Simulation summary

We ran r²SCAN on monoclinic RbAu(IO₃)₄ in C2 (remark: signs depend on the cell's orientation) and found that its ionic contribution to the electro-optic coefficient r43 is -5.37 pm/V, its ionic contribution to the electro-optic coefficient r61 is -4.16 pm/V, its ionic contribution to the electro-optic coefficient r22 is -3.36 pm/V, its ionic contribution to the electro-optic coefficient r32 is -2.93 pm/V, its ionic contribution to the electro-optic coefficient r12 is -1.15 pm/V and its ionic contribution to the electro-optic coefficient r41 is -2.16 pm/V.
We ran r²SCAN on β-tantalum oxynitride and found that its rms vibrational amplitude of tantalum along a single axis at T = 298 K is 0.046 Å, its rms vibrational amplitude of oxygen along a single axis at T = 298 K is 0.067 Å and its rms vibrational amplitude of nitrogen along a single axis at T = 298 K is 0.058 Å.